crystal & space group & system & method & remark & result \\
\hline
rubidium triiodide (RbI3) & Pnma, orthorhombic & Na dopant on a Rb site, 1 in 8 & DD-r2SCANH & - & calculated width of the largest electronic gap close to E_F 3.416 eV; calculated energy of the lowest unoccupied state relative to the highest occupied state 3.416 eV \\
MgSc2Br6 & C2/m & neutral Sc vacancy, 27-atom cell, from the pure elements & HSE06+D3(BJ) & doubtful: it includes the strain energy of another functional's geometry & E_f 0.02 eV \\